Simulation summary

formula & space group & system & functional & atomic volume [Å³/atom] \\
\hline
ordered Hf₀.₅Zr₀.₅Os & Fm-3m, no. 225 & - & r2SCAN & 17.3 \\
Ga27As26Se & F-43m & - & r2SCAN & 22.9 \\
BaRhIn2 & Cmcm & - & r2SCAN+rVV10 & 25.5 \\
Zn₁₆NS₁₅ & I-43m, no. 217 & non-spin-polarized & r2SCAN & 18.9 \\
GaSc₃O & Pm-3m, no. 221 & - & r2SCAN+rVV10 & 16.2 \\
AlIr₂Y₂ & Immm, no. 71 & - & r2SCAN & 20.2 \\
Ca2MgIr2 & Immm & - & r2SCAN & 21.4 \\
Zn₁₆BiS₁₅ & I-43m, no. 217 & non-spin-polarized & r2SCAN & 20.2 \\
CdIr₂Ca₂ & Immm, no. 71 & - & r2SCAN & 21.8 \\
TlLa₃O & Pm-3m, no. 221 & - & r2SCAN+rVV10 & 25.9 \\
MgCu26 & Fm-3m & - & r2SCAN & 11.6 \\
Zn₁₆S₁₅Cl & I-43m, no. 217 & - & r2SCAN & 20.0 \\
Ga₃₂As₃₁N & P-43m, no. 215 & non-spin-polarized & r2SCAN & 22.3 \\
LaMg2Ge2 & P4/mmm & - & r2SCAN & 22.4 \\
AlB2-type niobium diboride & P6/mmm, no. 191 & - & r2SCAN+rVV10 & 9.2 \\
CuCa₁₅S₁₆ & I4/mmm, no. 139 & - & HSE06 & 22.7 \\
GeSi₃₁ & I-43m, no. 217 & - & r2SCAN & 20.2 \\